Calculated properties

At the r2SCAN level, GeMo₉ in No. 2 shows an average volume per atom of 15.6 Å³ per atom.
According to r2SCAN, NbO₅P in No. 20 has a magnetic moment of 0.00 μB/atom.
At the r2SCAN level, BaCrNb₄O₈ in No. 83 shows a highest magnetic moment on any atom of 1.49 μB, a magnetization of 0.00 T, a Fermi-level spin polarization magnitude of 0.00 % and a lowest energy among non-FM spin configurations, referenced to FM of -14 meV per magnetic atom.
At the r2SCAN level, the (101) Fe₂Pd₃Sn₄Ti₄ surface in No. 137 shows a surface energy σ of 1.63 J m-2.
According to r2SCAN, Sc4Pt4BiSb3 in P-43m has an average volume per atom of 21.7 Å³ per atom.
At the PET-MAD, harmonic, on a structure that the potential relaxed and DFT didn't level, Al₃C₂Zr₅ in No. 71 shows a MLIP-predicted lowest ω_opt(Γ) (< 0 if imaginary) of 78 cm-1, a highest Γ-point phonon frequency without LO-TO splitting (machine-learning potential) of 528 cm-1, a MLIP-predicted frequency of the softest cell-doubling mode (negative for an unstable mode) of -118 cm-1, a most negative phonon frequency (MLIP, 0 if no imaginary modes) of -118 cm-1 and a highest phonon frequency from a machine-learned interatomic potential of 576 cm-1.
At the r2SCAN level, MgSi5 in P3 shows a density ρ of 2.22 g/cm³, a formation energy ΔE_cp relative to the most competing phases of 118 meV atom⁻¹, a cohesive energy per atom of 4.11 eV per atom and a Fermi-level density of states of 0.09 per eV per atom.
According to r2SCAN, Ta7C in C2/m has an average volume per atom of 16.6 Å³ per atom.
According to r2SCAN, Zn2Ga3Ge5 in P-3m1 has an enthalpy of formation of 0.05 eV per atom.
At the r2SCAN level, CoCuNi₂ in No. 225 shows an average volume per atom of 11.0 Å³ per atom.
At the r2SCAN level, C₃CuTa₂Zr₂ in No. 194 shows an enthalpy of formation of -0.63 eV per atom.
At the r2SCAN level, Sr4CoFeN4 in Cm shows a highest magnetic moment on any atom of 2.46 μB, a magnetization of 0.00 T and a lowest energy among non-FM spin configurations, referenced to FM of -179 meV per magnetic atom.
At the r²SCAN+U level, Cr₂Nb₃O₁₂W in No. 109 (remark: the magnetic order is undecided) shows a highest magnetic moment on any atom of 2.52 μB, a magnetization of 0.52 T and a lowest energy among non-FM spin configurations, referenced to FM of -1 meV per magnetic atom.
At the r²SCAN+U level, Fe₂MnO₄ in No. 63 shows a highest magnetic moment on any atom of 4.13 μB, a magnetization of 0.00 T and a lowest energy among non-FM spin configurations, referenced to FM of -140 meV per magnetic atom. Experimentally, Fe2MnO4 (spinel, Fd-3m) has an ordered moment of 4.6 μB (for Mn, 4.2 K, tetrahedral A site, neutron diffraction) and a saturation magnetisation of 0.49 T.
According to r2SCAN, Fe₂RhTa in No. 156 has an enthalpy of formation of -0.15 eV per atom.
At the r²SCAN+rVV10 level, Se₃Si₂ in No. 1 shows a magnetic moment of 0.00 μB/atom.